Calculated properties

According to r²SCAN, Li2PdH2 in I4/mmm has a decomposition energy per H2 released of 1.11 eV per molecule and a weight fraction released as H2 in the first step of 0.82 %.

According to r²SCAN, Na3TbHfO5 in P2/c (remark: 4f levels left out) has a calculated E_gap of 4.76 eV.

At the r²SCAN level, TaMoC in P4/nmm shows a ρ of 12.56 g/cm^3, an E_coh of 7.55 eV atom⁻¹ and a total DOS at the Fermi energy of 0.226 per eV per atom.

According to r²SCAN, Ba3SrMg4F16 in Cm has a bulk modulus B_0 of 65 GPa.